First-principles data

AsCuTe in Pnma / r²SCAN+rVV10 / width of the hyperbolic range of photon energy: 0.00 eV / chroma C*: 1 / lightness L*: 69 / redness a*: 1 / yellowness b*: 0.2 / least plasma energy over polarisations: 1.76 eV
CuLaNiSn<sub>2</sub> in P4/nmm / DFT-r2SCAN / shear modulus: 36 GPa / Young's modulus: 96 GPa